Simulation summary

[DFT (r2SCAN)] (112)-oriented BaLa₂MnS₅ surface (space group I4/mcm, No. 140), terminated by half a layer of Mn₂S₂, with S beneath, from the bulk band edges: ionisation energy = 5.2 eV
[DFT (r2SCAN)] (112)-oriented CaAg₂ZrF₈ surface (space group I-4, No. 82), F-terminated, with F and F beneath, from the bulk band edges: ionisation energy = 6.5 eV
[DFT (r2SCAN)] Na2Cr2O7 (space group P-1), (011) surface, ending in half a plane of O over O, Cr, half a plane of O and Na2CrO3, from the bulk band edges: ionisation energy = 8.2 eV
[DFT (r2SCAN)] (010)-oriented CuGeF₆ surface (space group P-1, No. 2), F-terminated, with 2 F beneath, from the bulk band edges: ionisation energy = 8.7 eV